HCOOH(a) → HCO(a) + OH(a) on the iridium (100) surface was studied in rev-vdW-DF2 (remark: this method missed its lab check), where its Ea from the adsorbed reactant equals 0.23 eV and its ETS relative to the gas-phase reactant equals -0.62 eV.
Within RPBE//rev-vdW-DF2, the reaction N2H4* → 2 NH2* on Rh(111) precovered with 9.9 CO per nm² (1.01 nm² cell) is found to have an Ea from the adsorbed reactant of 1.20 eV, a reverse activation barrier from the separately adsorbed products of 1.40 eV and a difference in gas-referenced transition-state energy between the covered and clean surfaces (covered − clean) of 1.03 eV.
Within r2SCAN+rVV10//rev-vdW-DF2, the elementary step HCOOH* → HCOO* + H* on CH₂CHCH₂-covered Ru(0001) with 2.9 preadsorbed CH₂CHCH₂ per nm² (lateral cell area: 1.02 nm²) (remark: the same calculation in rev-vdW-DF2 missed its lab check on clean surfaces' barriers) is found to have an Ea from the adsorbed reactant of 0.11 eV, a reverse activation barrier from the separately adsorbed products of 1.57 eV and a difference in gas-referenced transition-state energy between the covered and clean surfaces (covered − clean) of -0.16 eV.
Within rev-vdW-DF2, the reaction CH3CH(CH3)OH* → CH3CH(CH3)O* + H* on Mo(110) precovered with 5.3 Br per nm² (1.12 nm² cell) (remark: this method missed its lab check on clean surfaces' barriers; the layer rearranges into a higher form than its reference, and a lower one may exist) is found to have an Ea from the adsorbed reactant of 0.45 eV.
the surface reaction CH₃CNCH₂* → CH₃C* + CH₂N* on θ-phase CuAl₂(101) (Al/Cu termination) was studied in r2SCAN+rVV10//rev-vdW-DF2 (remark: the same calculation in rev-vdW-DF2 missed its lab check), where its Ea from the adsorbed reactant equals 1.46 eV.
the reaction Al(Me-amd)Cl* → AlCl* + Me-amd* on Al-terminated NiAl(100) (Me-amd: N,N'-dimethylacetamidinate) was studied in r2SCAN+rVV10//rev-vdW-DF2 (remark: the same calculation in rev-vdW-DF2 missed its lab check), where its Ea from the adsorbed reactant equals 0.76 eV.
the reaction HfCp2(NH)* → HfCp(NH)* + (Cp)* on Hf/N-terminated HfN(100) was studied in rev-vdW-DF2 (remark: this method missed its lab check; an adsorbate's ring lies on the surface, and has nearly left its metal), where its Ea from the adsorbed reactant equals 0.22 eV.
SiCl₃CH₂CHCH₂(ads) → SiCl₂CH₂CHCH₂(ads) + Cl(ads) on CoSi₂(110) with mixed Co/Si termination was studied in optB88-vdW//rev-vdW-DF2 (remark: the same calculation in rev-vdW-DF2 missed its lab check), where its Ea from the adsorbed reactant equals 0.58 eV and its ETS relative to the gas-phase reactant equals -0.90 eV.
Within RPBE//rev-vdW-DF2, the reaction Mo((CH3)3CN)2(N(CH3)2)2* → Mo(CH3C(CH2)(CH3)N)((CH3)3CN)(N(CH3)2)2* + H* on Si-terminated tetragonal MoSi2(112) precovered with 3.6 I per nm² (1.65 nm² cell) (remark: the barrier may be too high, as the path starts above the reactants' lowest state; the reactant is unbound in this method, so this means little) is found to have an Ea from the adsorbed reactant of 2.71 eV.
Within rev-vdW-DF2, dissociation of adsorbed cyclo[CH(SiI)CHCHCHCH] into adsorbed Cp and adsorbed SiI on Ni/Si-terminated NiSi(010), with axes b < a < c (remark: this method missed its lab check) is found to have an Ea from the adsorbed reactant of 0.67 eV.
the elementary step SiHCl₃* → SiHCl₂* + Cl* on CoSi(100) (Co/Si termination, PF₃ precoverage 4.3 nm⁻²) (lateral cell area: 1.17 nm²) was studied in optB88-vdW//rev-vdW-DF2 (remark: the same calculation in rev-vdW-DF2 missed its lab check on clean surfaces' barriers; an adsorbed state may be short-lived; the saddle has no imaginary mode on a rigid slab; an earlier saddle may be higher), where its Ea from the adsorbed reactant equals 1.38 eV.
Within optB88-vdW//rev-vdW-DF2, the bond scission of adsorbed AlHCl₂ that gives AlHCl* and Cl* on cobalt (0001) (remark: the same calculation in rev-vdW-DF2 missed its lab check; a bond is so stretched that an adsorbate may be little more than its pieces; the saddle has no imaginary mode on a rigid slab) is found to have an Ea from the adsorbed reactant of 0.02 eV.
RuCl₂(CO)(ads) → RuCl(CO)(ads) + Cl(ads) on RuAl(110) with mixed Al/Ru termination was studied in optB88-vdW//rev-vdW-DF2 (remark: the same calculation in rev-vdW-DF2 missed its lab check), where its Ea from the adsorbed reactant equals 0.17 eV.